First-principles data

At the r2SCAN+rVV10 level, monoclinic AgAuTe2 [C2/m] shows a plasma frequency of 5.03 eV, a rms Fermi velocity of 8.09 ×10⁵ m/s, a resistivity times mean free path of 16.5 ×10⁻¹⁶ Ω m², a lowest plasma frequency of 3.18 eV, a highest plasma frequency of 5.87 eV and a resistivity times mean free path along best axis of 12.5 ×10⁻¹⁶ Ω m².

According to r2SCAN meta-GGA, CuCoSe4 [P21/c] has a bulk modulus of 83 GPa.